| Crystal | Space group | System | Functional | Remark | Result |
|---|---|---|---|---|---|
| ordered Zn0.25Cd0.75Te | P-43m, no. 215 | - | HSE | - | calculated Eg 1.66 eV |
| TiHf3Se6Te2 | P2/m, no. 10 | neutral vacant Se site (next to 2 Hf and 1 Ti), 24-atom cell, from the pure elements | HSE06+D3(BJ) | doubtful: it includes the strain energy of another functional's geometry | ΔEf 3.96 eV |